According to LDA, CsAlH2 (cesium aluminum hydride) [Cmcm, no. 63] (remark: doubtful: it includes the strain energy of another functional's geometry) has an E_f of -0.27 eV per atom.

According to r²SCAN, intermetallic Ti3TaCoAl5 (110) [P4mm, no. 99] (7.9 Å film) has a net magnetic moment μ of 0.28 μ_B/atom.

According to GGA-PBEsol, intermetallic Co4PtNi3 [Pmma, no. 51] has a DOS within ~0.4 eV of E_F of 1.139 states/eV per atom, a spin polarisation near the Fermi level of -67.29 % and a largest on-site spin moment of 1.754 μB.

At the HISS+SOC level, the (010) surface plane of BiIn3S6 (bismuth indium sulfide) [P21/m, no. 11] (5.8 Å film) shows an E_vac − E_CBM of 4.67 eV.